Calculated properties

Crystal & Symmetry & System & Theory & Remark & Substitutional energy [eV] \\
\hline
Cu2HgSiSeTe3 & Cm & In substituting for Hg, 1 in 4 & LDA & doubtful: it includes the strain energy of another functional's geometry & 0.15 \\
ThNiAl & P31m & Pb substituting for Al, 1 in 9 & r2SCAN+rVV10+SOC & doubtful: it includes the strain energy of another functional's geometry & 0.65 \\
Fr$_{4}$TeO$_{5}$ & I4 & tantalum-on-tellurium substitution (TaTe), sublattice concentration 1/4 & r2SCAN+D3(BJ)-ATM & doubtful: the cell's symmetry or starting geometry may have kept it from a lower structure & -5.21 \\
Fr$_{3}$Cu$_{3}$As$_{2}$ & R-3m & tellurium-on-arsenic substitution (TeAs), sublattice concentration 1/8 & vdW-DF-cx & doubtful: it includes the strain energy of another functional's geometry & 0.15 \\
In$_{2}$Al$_{3}$As$_{4}$Sb & I-4m2 & tellurium-on-arsenic substitution (TeAs) (site 2 of 2), sublattice concentration 1/12 & HSE & doubtful: it includes the strain energy of another functional's geometry & 1.23 \\
Al$_{7}$P$_{4}$As$_{3}$ & R3 & sulfur-on-phosphorus substitution (SP) (site 2 of 2), sublattice concentration 1/12 & r²SCAN & - & 0.40 \\
LaRh$_{2}$B$_{2}$N & I4/mmm & sulfur-on-nitrogen substitution (SN), sublattice concentration 1/5 & r2SCAN+D3(BJ)-ATM & - & 0.90 \\
Ga$_{2}$Se$_{3}$ & I4$_{1}$md & antimony-on-selenium substitution (SbSe) (3-fold site), sublattice concentration 1/24 & r²SCAN & - & 2.07 \\
Ta3Nb2TiC6 & P-1 & B substituting for C (next to 2 Nb, 3 Ta and 1 Ti), 1 in 12 & r²SCAN & - & 0.28 \\
HgZn$_{3}$Se$_{2}$Te$_{2}$ & P3m1 & bismuth-on-selenium substitution (BiSe) (next to 4 Zn), sublattice concentration 1/8 & r2SCAN+rVV10 & - & 2.48 \\
LaYAgZn & F-43m & Li substituting for Ag, 1 in 8 & r²SCAN & - & 0.55 \\
MgV$_{2}$HfO$_{6}$ & R3 & antimony-on-hafnium substitution (Sb$_\text{Hf}$), sublattice concentration 1/4 & r2SCAN+D3(BJ) & doubtful: it includes the strain energy of another functional's geometry & 7.10 \\
Ga6AlP6As & R3m & Hg substituting for Ga (site 3 of 6), 1 in 18 & r2SCAN+D4+SOC & doubtful: it includes the strain energy of another functional's geometry & 1.94 \\
NbIr$_{7}$ & Fm-3m & silver-on-iridium substitution (AgIr) (next to 12 Ir), sublattice concentration 1/28 & SevenNet-0 (machine-learned potential) & - & 1.23 \\
ordered Cd$_{0.5}$Zn$_{0.5}$Se & C2 & chlorine-on-selenium substitution (ClSe) (next to 1 Cd and 3 Zn), sublattice concentration 1/18 & GGA-PBEsol & - & 0.67 \\
CaHf$_{4}$S$_{8}$ & R-3m & chromium-on-hafnium substitution (CrHf) (site 1 of 2), sublattice concentration 1/8 & r2SCAN+rVV10 & - & 2.11 \\
MgCdSe2 & Pmc21 & Zn substituting for Cd, 1 in 8 & MACE-MPA-0 (machine-learned potential) & - & -0.09 \\
Nb$_{2}$WReSe$_{8}$ & Pmm2 & antimony-on-selenium substitution (SbSe) (site 3 of 4), sublattice concentration 1/16 & GGA-PBEsol & doubtful: it includes the strain energy of another functional's geometry & 0.88 \\
WSSe & P-6m2 & niobium-on-tungsten substitution (NbW) (next to 6 S), sublattice concentration 1/8 & LDA & doubtful: it includes the strain energy of another functional's geometry & -1.06 \\
La3BiO & R-3m & C substituting for O, 1 in 7 & SevenNet-l3i5 (machine-learned potential) & - & 4.35 \\
Fe$_{3}$Al & Fm-3m & iridium-on-iron substitution (IrFe) (next to 8 Fe), sublattice concentration 1/24 & r²SCAN & - & -0.17 \\
Ba$_{2}$CdPoO$_{6}$ & Fm-3m & arsenic-on-polonium substitution (AsPo), sublattice concentration 1/4 & AM05 & doubtful: it includes the strain energy of another functional's geometry & -0.54 \\
SiC2N4 & Pn-3m & Ge substituting for N, 1 in 16 & r²SCAN & - & 5.28 \\
PtPd$_{3}$ & P-6m2 & copper-on-platinum substitution (CuPt), sublattice concentration 1/9 & GGA-PBEsol & - & -0.10 \\